First-principles data

MgMoF6 (space group P-31c), (0001) in-plane biaxial strain of +1.6%
functional: DFT (PBEsol)
atomic volume: 13.3 Å^3/atom